Relaxed structures from a DFT study of N on O's site near the interface of amorphous Al2O3 on amorphous In3GaZn2O8

They can include metastable forms and reference structures, such as a clean host or a free molecule. Learned potentials proposed many of the starting structures, and made any amorphous part.

A periodic cell (Al104Ga20In60NO315Zn40, charge +1), relaxed in HSE06:
540
Lattice="11 11 0 -11 11 0 0 0 26.1985" pbc="T T T"
O 7.532 9.464 0.242
O 0.32 21.059 0.183
In -2.775 3.488 0.349
O -3.457 9.461 0.307
O 0.284 10.032 0.251
In -2.743 14.478 0.424
In 2.572 3.81 0.636
O -5.451 7.184 0.604
O 5.537 7.187 0.635
Zn -4.156 11.254 0.691
Zn -7.406 11.372 0.743
In 2.598 14.794 0.687
Zn 6.883 11.216 0.783
Zn 3.577 11.355 0.758
O -1.937 5.229 0.934
Ga -5.245 5.307 1.046
O -1.737 16.12 1.016
Ga -5.247 16.304 1.033
In -0.041 6.004 1.084
In 3.456 7.458 1.111
In -1.61 9.064 1.095
O -5.007 14.21 1.148
In 3.472 18.471 1.063
O 1.319 18.723 1.105
In -1.613 20.106 1.057
O 1.278 7.666 1.179
O 5.981 14.185 1.173
O 3.885 5.223 1.431
In 0.097 17.034 1.355
O 3.906 16.226 1.463
Zn 0.043 2.473 1.624
Zn 0.024 13.418 1.62
O -7.739 9.722 1.728
O 3.258 9.688 1.743
O -1.825 2.372 1.771
O -1.846 13.185 1.787
Zn -9.676 9.721 1.918
O -7.729 13.085 1.926
O 3.317 13.053 1.924
Zn 1.343 9.664 1.995
O 0.926 4.211 2.199
O 1.039 14.957 2.231
O -1.379 7.373 2.387
O 5.871 11.129 2.432
O -5.153 11.247 2.361
O -1.531 18.491 2.376
O 0.786 0.828 2.559
O 8.89 10.528 2.558
O 0.877 11.754 2.6
Zn -2.565 5.618 2.719
O -4.426 16.649 2.731
Zn -2.477 16.683 2.722
O -4.499 5.717 2.797
O -2.064 10.34 2.773
In 5.346 13.131 2.836
In -5.684 13.236 2.813
O -7.125 7.314 3.101
O 3.853 7.302 3.143
Ga -8.691 12.461 3.425
Zn 4.153 5.285 3.464
Ga 2.384 12.509 3.466
Zn 4.347 16.286 3.497
Zn -2.124 2.727 3.616
In -6.8 9.396 3.588
In 4.328 9.489 3.551
Ga -0.584 11.08 3.578
Ga 10.307 11.065 3.595
Zn -2.145 13.662 3.629
O 0.58 17.495 3.554
O 0.292 20.442 3.618
O 0.3 9.411 3.779
O -1.525 4.561 4.039
In -3.806 10.77 3.973
O 7.159 12.933 3.979
O -3.925 12.99 4.023
O -1.535 15.448 4.014
Ga -0.817 7.856 4.073
O -4.864 8.987 4.096
In 7.321 10.674 4.117
Ga -0.766 18.737 4.082
O 6.2 8.939 4.173
O 3.684 11.444 4.244
In 0.659 4.529 4.289
O -7.591 11.261 4.301
O -6.245 14.604 4.28
In 0.689 15.463 4.26
Zn 2.319 18.074 4.268
O 4.827 14.532 4.364
In 6.531 6.9 4.512
Zn 2.442 7.138 4.521
O -0.97 1.491 4.706
O 0.509 6.755 4.662
In -4.335 7.083 4.714
O -1.032 12.383 4.729
O 1.766 2.585 4.767
O 2.625 5.211 4.78
O 1.761 13.611 4.804
O 2.722 16.256 4.768
O -2.393 18.12 4.984
O -2.31 7.776 5.132
O 3.072 8.849 5.218
O -8.031 8.64 5.257
O 9.02 10.094 5.447
Zn 1.216 20.463 5.367
Zn 1.246 9.499 5.543
O -3.869 5.229 5.658
In -4.627 13.925 5.737
O -4.041 15.98 5.742
In 6.243 13.574 5.751
O 4.998 6.729 5.853
O -0.068 19.051 5.862
In 3.272 3.699 6.033
O -3.718 11.094 6.026
O 6.759 11.493 6.142
In 3.237 14.823 6.096
In -1.98 15.963 6.072
In -1.945 4.78 6.17
O -5.822 6.861 6.168
Zn 3.693 11.249 6.237
Zn 0.92 1.745 6.338
O 0.107 4.443 6.349
Zn -7.417 11.299 6.26
O 0.133 15.801 6.252
O -0.778 10.004 6.466
In 8.975 11.928 6.529
Zn 1.128 12.761 6.461
O -6.405 13.011 6.47
In -1.833 11.887 6.625
O 4.383 13.096 6.641
O 1.813 10.963 6.681
O -9.475 10.688 6.821
O -2.732 13.898 6.797
O 8.035 13.951 6.807
In -2.007 19.4 6.821
Zn 0.637 6.138 7.024
In 3.935 8.007 7.049
In -7.074 8.109 7.122
Zn 0.434 17.521 7.067
Zn -4.993 5.454 7.236
In -1.887 8.391 7.189
O 0.918 8.413 7.23
Zn -5.157 16.591 7.279
O -0.474 1.764 7.575
O 2.135 2.703 7.626
O -1.394 6.364 7.615
O -6.559 10.14 7.557
O -1.568 17.414 7.638
N 1.913 7.434 7.706
O 4.389 10.025 7.685
O 2.025 14.03 7.691
O 4.283 4.447 7.813
O -0.109 12.232 7.889
O 4.307 15.631 7.947
O 1.844 18.72 7.861
O -3.78 8.625 7.955
O 7.325 8.807 7.951
Ga 0.517 10.238 8.023
In -4.506 10.688 7.982
In 6.404 10.724 8.101
Ga 1.056 20.486 8.174
O 8.315 11.54 8.543
O -2.688 11.621 8.539
O 5.046 7.068 8.64
In -6.979 13.442 8.592
In 3.936 13.582 8.683
O -0.697 20.129 8.699
O -4.091 4.876 8.9
O -5.058 12.655 8.901
In -3.256 13.77 8.904
In 7.769 13.775 8.922
O -4.124 15.772 8.911
In 0.393 2.935 9.046
O 5.909 12.706 8.992
O -1.013 9.384 9.085
O -6.528 7.847 9.182
In 0.375 13.901 9.171
Zn -2.307 16.54 9.222
Zn -2.237 5.595 9.26
O 1.625 9.844 9.581
O -1.492 14.79 9.619
O -1.515 3.813 9.677
Zn 1.93 7.512 9.654
In 6.604 7.958 9.726
O -9.094 9.601 9.813
In -6.955 9.979 9.842
In 3.713 10.199 9.751
Zn 2.196 18.501 9.848
In 4.779 5.295 9.863
In -4.396 8.047 9.86
O -7.619 11.934 9.868
O 3.117 12.166 9.938
In 4.771 16.309 9.943
O 5.785 9.895 10.147
O -4.865 10.062 10.155
O 1.705 3.889 10.343
In -1.858 11.112 10.345
In 9.341 11.169 10.261
Ga -0.865 19.072 10.274
O 0 1.295 10.37
O 1.769 14.778 10.405
O -2.487 18.158 10.375
O -2.485 7.159 10.451
Ga -0.932 8.198 10.508
Zn -9.323 11.454 10.649
O -0.278 12.407 10.629
O -6.483 14.332 10.584
Zn 1.383 11.46 10.746
O 4.558 14.357 10.672
O 0.477 17.915 10.652
O 3.128 6.49 10.827
O 0.42 7.042 10.783
Zn -5.158 12.745 10.919
O -3.134 12.769 10.97
O 7.969 12.76 10.952
Zn 5.94 12.932 10.999
O 3.168 17.323 11.037
O -5.005 6.458 11.168
O 5.975 6.473 11.208
Ga 2.916 3.02 11.514
O -1.171 20.518 11.479
Ga 2.934 13.834 11.562
O -1.279 9.575 11.731
O 3.528 9.48 11.828
In 1.346 5.46 11.87
In -1.746 13.919 11.943
In 1.371 16.337 11.884
In -1.782 3.013 11.99
O -7.262 9.482 11.989
Zn -3.171 6.412 12.227
In 4.407 7.445 12.234
Zn -3.195 17.404 12.169
In -6.515 7.424 12.315
Zn 5.445 10.304 12.271
O 2.097 12.349 12.327
O -8.834 12.503 12.251
O -0.198 4.11 12.514
O -0.169 15.002 12.512
O 5.339 12.145 12.612
O -3.096 4.545 12.713
O -5.663 12.18 12.671
O -2.988 15.559 12.697
O 2.937 4.368 12.752
O -4.777 8.508 12.762
O 6.049 8.619 12.79
Zn -5.464 10.3 12.758
O 2.87 15.145 12.846
O -0.914 1.448 13.307
Ga -1.106 19.969 13.279
O -0.967 12.432 13.416
Ga -1.106 8.954 13.452
O -2.418 18.68 13.468
Ga 0.915 1.492 13.571
O -2.326 7.538 13.621
In -8.536 9.404 13.636
In 2.461 9.442 13.636
Ga 0.862 12.46 13.654
O 0.593 19.391 13.743
O 0.607 8.398 13.818
O 3.382 7.542 13.975
O 0.855 16.694 14.03
O 3.386 18.506 14.002
O 0.909 5.714 14.072
Ga -5.11 12.952 14.213
O 5.562 14.609 14.247
O -5.398 14.806 14.206
Al -0.018 15.212 14.243
Al -3.73 4.1 14.288
Al 0.005 4.253 14.251
Ga 5.96 12.696 14.258
Al -3.622 15.172 14.277
Zn 3.8 4.462 14.39
O 7.725 13.367 14.445
Zn 3.785 15.289 14.442
O -9.581 10.981 14.495
O -3.319 13.409 14.496
In -3.892 8.547 14.641
In 7.058 8.697 14.568
O 1.373 10.95 14.562
O 1.026 2.909 14.736
O -4.656 10.493 14.691
O 6.445 10.704 14.731
O 9.428 9.97 14.792
O 0.996 13.889 14.794
O -1.616 9.939 14.931
Al 0.737 7.116 15.033
Al 0.72 18.107 14.974
In 9.194 12.098 15.231
O -1.395 4.437 15.322
In -1.854 12.102 15.284
O -1.428 15.421 15.303
O -3.756 5.554 15.399
O -3.713 16.619 15.383
O -7.939 9.366 15.704
O 3.092 9.389 15.709
Al -7.375 7.616 15.847
Al 3.653 7.649 15.831
O 4.061 5.795 15.886
O -0.811 7.258 15.931
O -5.384 7.659 15.95
O 5.632 7.702 15.919
O 4.037 16.754 15.897
O -0.842 18.276 15.85
Al -2.064 5.969 15.992
O -5.75 12.566 15.954
Al -2.044 16.962 16.003
O 5.287 12.553 16.053
Al -9.158 10.539 16.222
O 1.908 17.888 16.226
O 3.052 3.553 16.267
O 1.946 6.915 16.26
Al 1.847 10.521 16.259
Al -4.851 11.068 16.327
O 3.03 14.523 16.312
Al -1.26 19.998 16.279
Al -5.267 5.846 16.437
Al 5.768 5.88 16.397
Al -1.252 8.959 16.398
Al 6.231 11.102 16.427
Al 1.27 2.658 16.52
O 8.045 8.538 16.584
Al 1.248 13.639 16.572
O -0.556 2.08 16.685
Al 2.412 5.22 16.706
O -2.948 8.445 16.659
O -0.582 13.059 16.741
Al 2.387 16.202 16.71
O -3.175 11.408 16.823
O -8.899 12.148 16.842
O 0.311 9.718 16.933
O 7.93 11.404 16.862
O 2.083 12.13 16.883
O 0.29 20.743 16.886
O 0.719 4.353 17.032
Al -6.44 13.883 16.958
Al 4.554 13.866 16.992
O 0.688 15.343 17.052
Al -1.202 3.67 17.243
O -5.271 15.209 17.23
Al -1.21 14.655 17.279
O 5.711 15.194 17.276
O -5.511 9.842 17.403
O 5.513 9.845 17.413
Al -4.495 8.265 17.515
Al 6.535 8.284 17.485
O -2.12 5.239 17.621
O -2.113 16.232 17.622
O -2.957 13.926 17.784
O 8.058 13.935 17.769
O -7.155 7.757 17.866
O 3.872 7.762 17.869
O -4.416 6.424 17.984
O -4.387 17.445 17.954
Al -3.738 4.479 18.12
Al -3.739 15.48 18.113
O -8.412 10.275 18.197
O 2.601 10.264 18.229
Al -6.931 9.411 18.34
Al 4.092 9.411 18.344
Al -3.093 12.284 18.348
Al 7.943 12.307 18.366
O 2.572 5.327 18.458
O -6.793 13.057 18.452
O 4.175 13.06 18.49
O 2.551 16.324 18.462
Al 0.82 20.649 18.628
O 1.448 2.593 18.749
Al 0.842 9.642 18.661
Al -8.448 12.146 18.683
Al 2.537 12.14 18.714
O 1.428 13.593 18.766
Al 2.699 6.992 18.939
Al 1.095 4.402 19.033
Al 2.683 17.986 18.95
O -0.775 3.542 19.1
O 6.464 11.674 19.148
O -0.793 14.541 19.13
Al 1.082 15.402 19.055
O 1.32 8.033 19.174
O 6.806 8.574 19.248
O -0.866 9.127 19.234
O -4.541 11.654 19.165
O 1.313 19.043 19.15
O -0.866 20.137 19.238
O -4.214 8.563 19.265
O 0.051 5.797 19.446
O -1.687 11.926 19.362
O 9.325 11.951 19.395
O 0.044 16.804 19.44
Al -0.111 1.898 19.47
O -10.226 11.235 19.511
O 0.775 11.234 19.53
Al -0.133 12.894 19.482
Al -3.808 6.831 19.703
Al -3.806 17.845 19.691
O -3.54 4.775 19.876
Al -1.575 5.075 19.868
Al -0.355 7.475 19.896
O -3.54 15.788 19.867
Al -1.576 16.083 19.886
Al -0.357 18.485 19.891
O -2.092 6.844 20.012
Al -5.941 12.591 19.965
Al 5.049 12.59 19.973
O -2.093 17.852 20.016
O -6.494 9.407 20.135
O 4.515 9.409 20.143
Al -1.541 10.387 20.234
Al 9.46 10.395 20.238
Al -4.647 10.04 20.279
Al 6.359 10.04 20.271
O -7.669 11.922 20.387
O 3.316 11.918 20.42
O 3.409 6.832 20.547
O 3.403 17.822 20.553
O 1.837 4.334 20.863
O -5.092 6.439 20.892
O 5.911 6.448 20.879
O 1.812 15.339 20.894
O -3.047 10.244 21.049
O -5.117 13.89 20.964
O 5.864 13.889 20.972
O 7.95 10.246 21.05
O 0.442 1.926 21.218
O 0.424 12.928 21.237
Al -6.2 7.816 21.289
Al 4.797 7.815 21.295
Al -4.881 15.69 21.309
Al 6.106 15.685 21.319
Al -10.071 11.216 21.404
Al 0.934 11.219 21.415
O -5.452 11.422 21.383
O 5.551 11.417 21.378
O -8.945 9.863 21.538
Al -7.234 10.528 21.462
Al 3.766 10.523 21.475
O -1.218 4.666 21.576
Al 2.913 5.531 21.616
O 0.107 7.479 21.617
O 2.054 9.852 21.556
O -1.192 15.676 21.586
Al 2.909 16.527 21.636
O 0.12 18.477 21.607
O -0.606 10.428 21.707
O 10.393 10.432 21.71
Al 1.367 3.115 22.03
O 6.124 8.845 21.978
O -4.871 8.851 21.972
Al 1.333 14.123 22.07
O 4.331 4.626 22.212
O 4.318 15.61 22.235
Al -4.514 12.744 22.287
Al 6.455 12.743 22.286
Al 1.661 8.17 22.378
Al 1.672 19.181 22.369
Al 0.058 5.77 22.463
Al 0.068 16.787 22.476
O -7.41 8.301 22.576
O 3.582 8.275 22.598
Al -3.47 9.623 22.638
Al 7.53 9.607 22.634
O -2.854 13.336 22.678
O 8.12 13.298 22.672
O -3.853 4.865 22.832
O 1.831 6.313 22.771
O -3.847 15.887 22.826
O 1.838 17.328 22.786
Al -2.214 4.097 22.93
O -8.27 13.443 23
O 2.704 13.429 23.023
Al -2.187 15.16 22.965
O 0.572 4.031 23.256
O -7.063 10.945 23.274
O 3.942 10.94 23.287
O 0.578 15.057 23.316
Al -0.57 10.035 23.403
O -10.034 11.444 23.425
O 0.954 11.426 23.43
O -2.055 19.917 23.447
Al -0.576 21.017 23.4
O -2.054 8.937 23.466
Al -6.893 14.435 23.501
Al 4.091 14.412 23.521
O -3.992 11.123 23.555
O 7.01 11.099 23.576
O -1.215 5.909 23.724
O -5.445 13.426 23.678
O 5.536 13.396 23.693
O -1.244 16.903 23.719
O 0.713 19.827 23.842
O 0.699 8.823 23.874
Al -8.399 11.881 23.858
Al 2.59 11.859 23.872
O -6.014 6.487 24.096
O 4.961 6.451 24.141
Al -4.488 5.769 24.235
Al -6.883 7.949 24.198
Al 4.09 7.914 24.225
Al 8.455 12.45 24.22
Al -2.475 12.545 24.236
Al -4.49 16.769 24.234
Al -5.623 10.841 24.296
Al 5.373 10.817 24.33
Al -1.79 7.396 24.365
Al -1.8 18.396 24.387
O 9.782 11.316 24.545
O -1.703 3.365 24.567
O -1.215 11.326 24.566
O -1.688 14.375 24.6
O -3.474 7.127 24.832
O -5.636 9.144 24.814
O 5.324 9.117 24.825
O -3.49 18.125 24.837
Al 0.041 3.757 24.876
Al 0.056 14.818 24.956
Al 0.486 0.594 25.338
O -7.021 14.423 25.292
O 3.962 14.387 25.31
O 2.791 19.076 25.333
O 2.762 8.039 25.375
Al 0.472 11.588 25.359
O -8.691 11.642 25.539
O 2.283 11.572 25.548
O -4.477 4.603 25.574
Al 0.981 8.42 25.626
O -3.564 12.807 25.634
O 7.42 12.774 25.643
Al -5.334 13.641 25.569
Al 5.637 13.598 25.603
O -4.431 15.609 25.576
Al 0.981 19.416 25.593
O 1.003 4.885 25.838
O -0.774 7.718 25.793
Al -4.486 8.223 25.804
Al 6.495 8.216 25.811
O -5.847 11.798 25.786
O 5.145 11.767 25.821
O -0.778 18.766 25.772
O 0.379 2.301 25.864
O 0.38 13.296 25.869
O 1.016 15.919 25.952
